formula & space group & system & method & remark & result \\
\hline
a 4-layer stack of MoS2 in AbA CaC AbA BaB stacking & - & sites lettered from the bottom, anions in capitals & r2SCAN+rVV10 & - & lattice constant a (taken from the isolated layer and kept fixed) 3.171 Å \\
gaseous InMe2(SMe2) & - & name: (dimethyl sulfide)dimethylindium & ωB97M-V//ωB97X-D3(BJ) & not checked against measurements & AIE 5.03 eV \\
reaction RhCl(CO)2* + Si* → Rh(CO)2* + SiCl* on Si-terminated MnP-type RhSi(011) (axes b < a < c) & - & - & harmonic transition-state theory on rev-vdW-DF2 & this method missed its lab check on barriers & log10 of the forward rate constant in site⁻¹ s⁻¹ at 200 °C and unit coverages 5.1; log10 of the forward rate constant in site⁻¹ s⁻¹ at 300 °C and unit coverages 6.6; log10 of the forward rate constant in site⁻¹ s⁻¹ at 400 °C and unit coverages 7.7; lg(k_rev/s⁻¹) at 300 °C, site-normalised, unit coverages 3.0 \\
the aqueous cleavage of the Si-O bond of Si(CH2SiH3)(OH)2-OSiH3 (a cluster model of a low-k film or a silane's monolayer) by HF2⁻ & - & 3 further explicit waters, etchant at 1 mol/L, associative path & ωB97M-V/C-PCM//B3LYP-D4 & this method missed its lab check; the change with temperature is unreliable; a lower path may exist & common logarithm of the transition-state theory (TST) rate per bond per second in 1 molar etchant at 80 °C -1.7 \\
H/Si(001)-(2×1) & - & reaction SiHCl3(g) + H* → SiHCl2* + HCl(g) (exchange with a surface group; the two bonds swap partners) at a surface Ge atom next to Si, 2.36 nm² supercell & ωB97M-V//r2SCAN+rVV10 & not checked against measurements & binding energy before reaction (negative if bound) -0.34 eV; ΔE_rxn from the separated reactants to the separated products 0.40 eV; reaction energy ΔE, separated reactants → adsorbed products (before desorption) 0.21 eV; desorption energy of the gaseous product 0.19 eV \\
wurtzite-type AlN with zinc substituted on 8.33% and tin on 8.33% of the cation sites & - & σ = 0, monodomain, single SQS configuration, Al40Zn4Sn4N48 & r²SCAN & not checked against measurements & e33 1.51 C/m2; e31 -0.60 C/m2; e15 -0.34 C/m2; thin-film piezoelectric stress constant e31,f (clamped) -1.05 C/m2 \\
GaP & F-43m & coherent twin boundary on (111), a rotation twin & HSE06 on r2SCAN geometries & not checked against measurements & planar fault energy 17.5 mJ/m² \\
bixbyite In2O3 & Ia-3 & Ni on In's site, charge 0, spin 1/2, on the In site with 6 O at a mean 2.18 Å, about Ci symmetry, nucleus: Ni with 6 O at 1.96 to 2.18 Å, part of the defect and with the most spin & HSE & transition-metal guests' couplings missed their lab check; much of the isotropic part may be the PAW potential's error; the orbital term is left out, and may be large & smallest-magnitude principal value of the ⁶¹Ni hyperfine tensor -91.5 MHz; nickel-61 hyperfine interaction tensor eigenvalue of second-largest magnitude 93.3 MHz; largest-magnitude eigenvalue of the nickel-61 hyperfine coupling tensor 114 MHz; core-polarization component of the isotropic ⁶¹Ni HFCC 102 MHz \\
sphalerite-type ZnO with Sr occupying 25% of the cation sublattice & - & zero external stress, random alloy modelled by one Zn36Sr12O48 SQS & r2SCAN+rVV10 & the same calculation in HSE06 missed its lab check & calculated bandgap energy (counting any defect levels) 1.7 eV \\
gaseous TaO(OH)2 & - & name: dihydroxooxotantalum & ωB97M-V without VV10//ωB97X-D3(BJ) & not checked against measurements & mean electronic polarisability at zero frequency 8.01 Å³ \\
Cu & Fm-3m & free-standing 0.48 nm diameter [111] nanowire, 10 atoms per repeat, 300 K, current along the wire & RPBE on rescaled r2SCAN geometries & not checked against measurements; partly reconstructed from the ideal cut & ballistic Landauer conductance 3.00 G₀; G_ballistic/A 1.19 ×10¹⁵ S/m²; Sharvin conductance per unit area relative to the bulk value 1.12; conductivity relative to bulk at the same constant relaxation time 1.07 \\
hydroxylated monoclinic ZrO2(-111), with 4.5 bridging OH per nm², carrying the product of MoCl5 → MoCl4* + Cl* & - & reaction MoCl4* + H2 → MoHCl3* + HCl, 1.33 nm² cell & optB88-vdW//r2SCAN+rVV10 & not checked against measurements; the precursor's own reaction is doubtful; the reference surface relaxed to a lower form & reaction energy before product desorption, relative to the separated reactants 1.27 eV; ΔE_rxn (separated reactants → separated products) 1.61 eV; desorption energy of the gaseous by-product 0.33 eV \\